DFT results

r2SCAN+rVV10 predicts that the band of the Si-O stretch of OH bonded to Si (the lower in wavenumber of 2 such; one mode per cell) at the reacting site before the step O-SiHCl2* + H2O → O-SiHCl(OH)* + HCl (earlier: SiHCl3 binds at O-H and loses Cl as HCl) on a-SiO2 surface at a coverage of 4.1 OH/nm² (1.5 nm² cell) (remark: one small patch, and a learned potential made the glass) has a mean length of the stretching bonds of 1.626 Å and a Cartesian force constant between the bond's two atoms (along the bond) of 26.2 eV/Å². PBEsol on rescaled r2SCAN geometries predicts that a free-standing wire, 0.63 nm across and running along [001], of tetragonal Al3Hf (space group No. 139) (D022 structure, 16 atoms per repeat, as Al12Hf4) (remark: not checked against measurements; partly reconstructed from the ideal cut) has an excess energy over the bulk crystal (0 K) of 1.323 eV/atom and an excess energy per nominal surface area (0 K) of 1.95 J/m². r2SCAN meta-GGA predicts that an added iridium atom in amorphous SiO2 with OH/Si = 1/6 (charge 0, mean over cells' lowest sites) (remark: not checked against measurements; the glass is a bond-switching model) has a solution energy (against bulk Ir) of 4.02 eV and a solution energy (against a free Ir atom) of -3.08 eV. r2SCAN+rVV10 predicts that the reaction 1/2 F2(g) → F(surface) on gold (100) surface, bare before adsorption, with 3.0 × 10¹⁴ F atoms/cm² adsorbed (1.34 nm² cell) (remark: this method missed its lab check) has a mean reaction energy (from zero up to this coverage) of -2.26 eV and a mean reaction energy (from 0.7 per nm² up to this coverage) of -2.27 eV. r2SCAN meta-GGA predicts that Ar migration by the interstitial mechanism in IrO2 (space group P42/mnm) (at the highest saddle for diffusion along [001], Ar next to 8 O and 4 Ir) (remark: rough, from a coarse k-mesh) has a relaxation volume of 10.2 Å³. PBEsol with a finer k-mesh on r2SCAN+rVV10 geometries predicts that a wurtzite-type Al0.67Sc0.33N(0001) capacitor with Ti-terminated TiN(111) electrodes at zero bias (8 cation planes thick, ordered alloy with zigzag chains of the rarer cation, rock-salt TiN strained to fit the film, abrupt single-domain model, with 1 N removed and 1 O added for each outermost cation at its top interface, polarized toward the top interface) (remark: the same calculation in HSE06 missed its lab check; the electrode is strained by up to 5.6%; a band edge is near the Fermi level in r2SCAN+rVV10, so carriers may spill into the film) has an electron barrier (interface that the polarization points away from) of 0.31 eV, an electron barrier (interface that the polarization points toward) of -0.05 eV, a hole barrier (interface that the polarization points away from) of 2.32 eV and a hole barrier (interface that the polarization points toward) of 2.68 eV. r2SCAN with HSE06 band edges predicts that an Y atom occupying a Zn lattice site in cubic Zn4SeS3 (space group No. 215) (an ordered alloy) (remark: a charge may not be stable; the carriers may be the host's own; a further charge may be stable; this method missed its lab check) has a highest stable charge of 1 e. harmonic transition-state theory on optB88-vdW//rev-vdW-DF2 predicts that the reaction Ni(EtCp)2* → Ni(EtCp)* + (EtCp)* on Al-terminated Ni2Al3(10-11) (remark: the same calculation in rev-vdW-DF2 missed its lab check on barriers; DFT didn't follow the whole path; the saddle is mainly another motion than the bond's breaking) has a log10 of the forward rate constant in s⁻¹ (200 °C) of 5.2, a log10 of the forward rate constant in s⁻¹ (300 °C) of 6.7, a log10 of the forward rate constant in s⁻¹ (400 °C) of 7.7, a log10 of the backward rate constant in s⁻¹ (300 °C, per site at unit coverages) of -21.8 and a log10 of the reaction probability per collision from the gas (300 °C) of 0.0. r2SCAN meta-GGA predicts that the recoil ejection of Cl from the surface of initially bare amorphous HfO2, then modified (O replaced by 2 Cl: 0.8 per nm²) (kick along the outward normal to the Cl atom, which has 2 Cl-Hf bonds to the surface and lies 0.44 Å below the highest atom, 1.19 nm² cell at 0 K) (remark: a learned potential made the glass) has a mean length of its Cl-Hf bonds to the surface (before the kick) of 2.60 Å, a Bader charge of the kicked Cl (before the kick) of -0.68 e and a mean Bader charge of the Hf bonded to it (before the kick) of 2.59 e. r2SCAN meta-GGA predicts that an O atom (bonded to 1 Ga and 3 Zn at 1.82 to 2.40 Å) in amorphous Ga-Zn oxide (Ga:Zn = 1:2) (defect-free, quenched sample 4) (remark: such values missed their lab check; a learned potential made the glass) has a quadrupole coupling C_Q of ¹⁷O of 4.39 MHz and a field-gradient asymmetry η of 0.13. r2SCAN meta-GGA predicts that substitutional In on the Ga site at a pure-edge threading dislocation (b = a) in hexagonal gallium nitride (space group No. 186) (Burgers vector 1/3⟨11-20⟩, line along [0001], glide plane (1-100), core structure: 8 ring, one defect per 10.4 Å of line) has a distance from In to its nearest atom (in the bulk, charge 0) of 2.11 Å, a Löwdin charge of In (in the bulk, charge 0) of 0.99 e and a relaxation volume (in the bulk, charge 0) of 7.5 Å³. HISS + transition-state theory with r2SCAN prefactors gives the V_O+H complex in a-SnZnO with Sn:Zn = 1:2 (mean over sites) (remark: a learned potential made the glass; not checked against measurements) a log10 of the lowest-barrier hop's rate per second (charge +1, H moves among the metals, at 100 °C) of -12.0, a log10 of the lowest-barrier hop's rate per second (charge +1, H moves among the metals, at 250 °C) of -4.7 and a log10 of the lowest-barrier hop's rate per second (charge +1, H moves among the metals, at 400 °C) of -0.7.